crystal  symmetry  theory  remark  formation energy [eV/atom]  observed
trigonal MnHfN₂  P3m1, no. 156  HSE  doubtful: a missing or small moment may come from starting with too little spin, or none  -0.52  -
monoclinic Sn₂Ge₂SSe₃  Pm, no. 6  MS1  doubtful: it includes the strain energy of another functional's geometry  -0.25  -
tetragonal ZrNbZn  I4mm, no. 107  GGA-PBEsol  -  -0.05  -
cubic Pt₆ZnSb  Fm3̄m, no. 225  r2SCAN+SOC  -  -0.26  -
monoclinic Mg₂SnHg₃Se₃Te₃  Cm, no. 8  WC  doubtful: it includes the strain energy of another functional's geometry  -0.46  -
tetragonal In₅As₄Sb  I4̄m2, no. 119  WC  -  -0.16  -
monoclinic Pd₄AuSn  C2, no. 5  MS-B86bl  -  -0.35  -
CuAuZnSiSe4  I-4  r²SCAN  -  -0.38  -
V3Cr7W2  Immm  DFT-LDA  doubtful: it includes the strain energy of another functional's geometry  -0.03  -
orthorhombic ScNi₄Pb  Cmmm, no. 65  r²SCAN  -  -0.12  -
orthorhombic Ba₂CdO₃  Immm, no. 71  GGA-PBEsol  -  -2.01  -
cubic Y₆LuScO₂  Fm3̄m, no. 225  GGA-PBEsol  -  -1.17  -
triclinic W₂SSe₃  P1̄, no. 2  rVV10  -  -0.48  -
tetragonal MoRh₂Cu  I4/mmm, no. 139  r²SCAN  -  -0.14  -
monoclinic Ti₂MoWS₂Te₆  Cm, no. 8  SCAN+rVV10  doubtful: it includes the strain energy of another functional's geometry  -0.60  -
trigonal AgGaSe₂  P3m1, no. 156  DFT-LDA  -  -0.26  AgGaSe2 (I-42d): formation enthalpy = -239.4 kJ/mol, or -0.6203 eV/atom (298 K, EMF)
monoclinic BaNb₂O₆  C2/m, no. 12  HSE  -  -3.01  -
orthorhombic MgGe₂S₂Se  Immm, no. 71  GGA-PBEsol  -  -0.62  -
CaH4Se2Br2  C2/m  vdW-DF-cx  -  -0.78  -
orthorhombic LaGaOTe₂  Pca2₁, no. 29  SevenNet-l3i5 (machine-learned potential)  -  -1.59  -
rhombohedral Na₂HfI₆  R3̄, no. 148  PET-OMat-S+D3(BJ) (machine-learned potential)  -  -1.38  -
tetragonal TaRu₃AlZn  I4/mmm, no. 139  HSE  -  -0.59  -
orthorhombic Al₆P₃As₂Sb  Pmm2, no. 25  optB88-vdW  doubtful: it includes the strain energy of another functional's geometry  -0.57  -
LiAuGe2  P-6m2  r²SCAN  -  0.45  -
cubic Ba₃MgO  Pm3̄m, no. 221  OFR2  -  -1.08  -
BaMg4Pb2Si  P4/mmm  DFT-LDA  -  -0.28  -
hexagonal Hf₄ZnGaO₂  P6̄m2, no. 187  SOGGA11  -  -1.11  -
monoclinic SbSe₂  C2/m, no. 12  r2SCAN+D3(BJ)  -  -0.23  -
monoclinic HfSnS₄  C2/c, no. 15  r2SCAN+rVV10  -  -1.18  -
Nb4InGeN2  P-6m2  GGA-PBEsol  -  -0.77  -
hexagonal Ta₄TiVN₆  P6̄, no. 174  DFT-LDA  -  -1.61  -
rhombohedral LaZnAsO  R3̄m, no. 166  MACE-MPA-0 (machine-learned potential)  -  -1.94  -